Calculated properties

SrCu2Se2 (P-3m1); HISS+SOC; theoretical smallest direct gap: 2.080 eV
Ga5As4Sb (I-4m2), (100) surface plane, 4.1 Å film; HSE; theoretical smallest direct gap: 1.657 eV
PbSnS2, (10-10) film, about 8 Å thick ({211} on the underlying cubic axes), with Hg for the outermost Pb; HSE; theoretical smallest direct gap: 0.722 eV
CsYbI3 (Pnma), (001) surface plane, 12.5 Å film; HSEsol (remark: 4f levels left out); theoretical smallest direct gap: 4.607 eV